{"formula": "one Li atom on free-standing monolayer h-BN with a six-atom hole (one ring) whose 6 rim atoms each carry one H", "case": "where it lands", "xc": "r²SCAN+rVV10", "Bader effective charge of Li, positive for electron loss [e]": 0.35, "Hirshfeld moment on Li [Bohr magnetons]": 0.58, "spin moment of the whole cell (N↑ − N↓) [Bohr magnetons]": 1, "nearest-neighbour Li–N distance [angstrom]": 2.19}